DFT (PBE) predicts that orthorhombic NaCrF3 in Cmcm, no. 63 has a heat of formation of -2.38 eV atom⁻¹.
PBE+D3(BJ) gives orthorhombic AlB5P6 in Amm2, no. 38 (at 2 GPa) a mean atomic volume of 15.4 A^3/atom.
DFT (PBE) gives an ultrathin sheet of TiSnF8 a length of lattice vector a of 5.722 Å, an average nearest-neighbor distance of 1.887 Å, a height difference Δz between the highest and lowest atoms of 3.795 Å, a minimum first-shell distance around F of 1.782 Å and a maximum first-shell bond length around fluorine of 2.087 Å.
DFT (PBE) gives hexagonal TiSiC2 in P6_3mc, no. 186 (-3% uniaxial strain along [1-100]) a length of lattice vector a of 3.171 Å, a lattice constant c of 10.52 Å, a D_calc of 3.558 g cm⁻³, an average nearest-neighbor distance of 1.914 Å, a minimum first-shell distance around C of 1.888 Å and a maximum first-shell bond length around carbon of 2.121 Å.
RPBE predicts that cubic AgCu2In in F-43m, no. 216 (remark: doubtful: it includes the strain energy of another functional's geometry) has a heat of formation of 0.12 eV atom⁻¹.
DFT (PBE) gives MgZn2-type W2Ni3Si a magnetic moment of 0.00 μB/atom.
PBE+D3(BJ) gives tetragonal ordered CdSe0.5Te0.5 in P-4m2, no. 115 a heat of formation of -0.43 eV atom⁻¹.
r2SCAN meta-GGA gives Ga5PAs4 in R3m an electron effective mass m* of 0.08 m₀.
DFT (PBE) predicts that tetragonal ordered Ga0.5Al0.5P in P-4m2, no. 115 has a ΘD (elastic) of 472.8 K.
HSE06 hybrid DFT gives rhombohedral ScCdInO4 in R3m, no. 160 (at 7.5 GPa) a theoretical min. direct gap of 2.882 eV.
GW (G₀W₀@LDA) gives orthorhombic KNbO3 in Amm2, no. 38 (+2% uniaxial strain along [100], other dimensions held) a theoretical electronic band gap of 3.63 eV.
r2SCAN meta-GGA predicts that cubic Cs2LiLaF6 in Fm-3m, no. 225 has a heat of formation of -3.54 eV atom⁻¹.
HSE06@PBE predicts that MgCdZn2S4 in Amm2 (+3.6% biaxial strain in the (010) plane, other dimensions held) has a theoretical electronic band gap of 2.61 eV.
PBE+D3(BJ) predicts that InGaS2 in P-6m2 (on the lattice of InGaSe2) (remark: without LO-TO splitting) has an ω_max(Γ) of 299 cm-1.
PBE+U predicts that monoclinic V4MnO10 in C2/m, no. 12 has a magnetic moment of 0.47 μB/atom.
DFT-LDA gives an ultrathin sheet of Pt3TeS2Se3 (-2% biaxial strain in its plane) a strain energy Es of 10.55 meV atom⁻¹ and an average in-plane stress σ2D (+ tensile, − compressive) of -2.060 N/m.
PBE+U gives rhombohedral Sr3RhFeO6 in R-3c, no. 167 a heat of formation of -2.44 eV atom⁻¹.
DFT (PBE) gives In2Ga3P5 in C2 (on the lattice of In2Ga3As5) (remark: doubtful: the gap is so narrow that the bands may be inverted) an electron effective mass m* of 0.02 m₀.
PET-OMat-S (machine-learned potential) predicts that rhombohedral NbMoCN in R3m, no. 160 has a mean atomic volume of 10.9 A^3/atom.
DFT (PBEsol) gives cubic Ag2O in Pn-3m, no. 224 (-1.5% biaxial strain in the (001) plane) a lowest optical-branch frequency at the BZ center (negative for an imaginary mode) of 41.43 cm-1.
DFT (PBE) predicts that monoclinic Fe2Co2BC in Pm, no. 6 has a magnetic moment of 0.75 μB/atom.
HSE06 hybrid DFT gives an ultrathin sheet of Ge2TeS2Se a theoretical electronic band gap of 0.00 eV.
r²SCAN+rVV10 predicts that monoclinic LaTaO4 has a theoretical electronic band gap of 3.91 eV.
DFT (PBEsol) predicts that LiAgCl2 in R-3m (-3% uniaxial strain along [0001]) has a mean atomic volume of 18.4 A^3/atom.
DFT (PBEsol) predicts that LuCo3B2 in P6/mmm has a DOS within ~0.2 eV of EF of 0.514 states/eV per atom.
DFT-LDA predicts that monoclinic PtIrNi2Si4 in Pm, no. 6 (remark: doubtful: it includes the strain energy of another functional's geometry) has a heat of formation of -0.67 eV atom⁻¹.
r2SCAN meta-GGA predicts that hexagonal perovskite RbNiCl3 (+2% uniaxial strain along [0001]) has a highest spin magnetic moment among all atomic sites of 1.577 Bohr magnetons, a strain energy Es of 1.557 meV atom⁻¹ and an axial stress under uniaxial loading (tensile positive) of 1.156 GPa. Measurements on unstrained RbNiCl3 (P63/mmc) find an ordered moment of 1.6 μB (for Ni, extrapolated to 0 K).
MACE-MPA-0 (machine-learned potential) gives orthorhombic ReMn5Pt2 in Amm2, no. 38 (-2.4% uniaxial strain along [001]) a strain energy Es of 5.118 meV atom⁻¹ and an axial stress under uniaxial loading (tensile positive) of -5.045 GPa.
HSEsol gives an ultrathin sheet of SiS2 an ionization energy of 6.23 eV.
DFT (PBEsol) gives monoclinic GeSi2O6 in C2, no. 5 (+4.5% shear strain between [010] and [100]) an average nearest-neighbor distance of 1.638 Å, a minimum first-shell distance around O of 1.620 Å and a maximum first-shell bond length around oxygen of 1.746 Å.
HSE06@PBE predicts that cubic K2RbSbCl6 in Fm-3m, no. 225 has a theoretical min. direct gap of 4.171 eV.
PBEsol+D3(BJ) gives Cd2AsCl in P3m1 (remark: without LO-TO splitting) an ω_max(Γ) of 221 cm-1.